Simulation summary

CH3 adsorbed on the θ-phase CuAl2 (101) surface, Al/Cu-terminated (1.41 nm² of surface per periodic cell) was studied in optB88-vdW//rev-vdW-DF2 (remark: not checked against measurements; at best metastable in rev-vdW-DF2), where its adsorption energy per adsorbate averaged over the adlayer, 8.5 per square nanometre, negative if bound equals -1.91 eV and its adsorption energy per adsorbate averaged over the adlayer, 9.9 per square nanometre, negative if bound equals -1.79 eV.

surface-bound CO on the mixed Al/Ru-terminated (110) plane of RuAl (1.01 nm² of surface per periodic cell) was studied in rev-vdW-DF2 (remark: not checked against measurements; a forced packing, past saturation), where its adsorption energy per adsorbate averaged over the adlayer, 13.8 per square nanometre, negative if bound equals -1.46 eV and its adsorption energy per adsorbate averaged over the adlayer, 15.8 per square nanometre, negative if bound equals -1.09 eV.